Calculated properties

Task: estimate the r²SCAN result for Zr2Sb [C2/m].
Answer: N(EF) with SOC 0.53 per eV per atom